Calculated properties

ZnNiFe4O8 (space group F-43m) by r²SCAN+U -> formation energy -1.59 eV per atom
Tl3Sn2Bi4 (space group Cccm) by r²SCAN+rVV10 -> formation energy 0.02 eV per atom
rucklidgeite (PbBi2Te4) by vdW-DF3-opt2 -> formation energy -0.27 eV per atom [experiment: formation enthalpy -150 kJ/mol]
monoclinic Ca4MnFe3O10 (space group P2_1/c) by r²SCAN+U -> formation energy -2.50 eV per atom